{"formula": "Li₅Al₄", "sg": "P-3m1, No. 164", "xc": "DFT (r2SCAN)", "calculated density [g/cc]": 1.64, "E_hull (compound itself excluded from the hull) [meV atom⁻¹]": -4, "cohesive energy of the solid [eV atom⁻¹]": 2.67, "total DOS at the Fermi energy [per eV per atom]": 0.14}
{"formula": "Y₂Zn₁₅Ga₂", "sg": "R-3m, No. 166", "xc": "DFT (r2SCAN)", "calculated density [g/cc]": 7.24, "E_hull (compound itself excluded from the hull) [meV atom⁻¹]": 11, "cohesive energy of the solid [eV atom⁻¹]": 2.17, "total DOS at the Fermi energy [per eV per atom]": 0.21}
{"formula": "NaCa₃Zr₄N₈", "sg": "R-3m, No. 166", "xc": "DFT (r2SCAN)", "calculated density [g/cc]": 4.86, "E_hull (compound itself excluded from the hull) [meV atom⁻¹]": 71, "cohesive energy of the solid [eV atom⁻¹]": 5.84, "total DOS at the Fermi energy [per eV per atom]": 0.26}
{"formula": "GaSi₂P", "sg": "R3m, No. 160", "xc": "DFT (r2SCAN)", "calculated density [g/cc]": 3.22, "cohesive energy of the solid [eV atom⁻¹]": 4.13}
{"formula": "Hf₄CN₃", "sg": "P3m1, No. 156", "xc": "DFT (PBEsol)", "calculated density [g/cc]": 13.70, "E_hull (compound itself excluded from the hull) [meV atom⁻¹]": 41, "total DOS at the Fermi energy [per eV per atom]": 0.31}
{"formula": "PdVO₂", "sg": "R-3m, No. 166", "xc": "DFT (r2SCAN)", "calculated density [g/cc]": 6.94, "E_hull (compound itself excluded from the hull) [meV atom⁻¹]": 165, "cohesive energy of the solid [eV atom⁻¹]": 5.43, "total DOS at the Fermi energy [per eV per atom]": 0.29}
{"formula": "HfRhSi", "sg": "P-62m, No. 189", "xc": "DFT (PBEsol)", "calculated density [g/cc]": 11.15, "E_hull (compound itself excluded from the hull) [meV atom⁻¹]": 30, "total DOS at the Fermi energy [per eV per atom]": 0.65}
{"formula": "Ge7As7P24", "sg": "P-1", "xc": "r2SCAN+rVV10", "calculated density [g/cc]": 3.58, "E_hull (compound itself excluded from the hull) [meV atom⁻¹]": 20, "cohesive energy of the solid [eV atom⁻¹]": 3.55}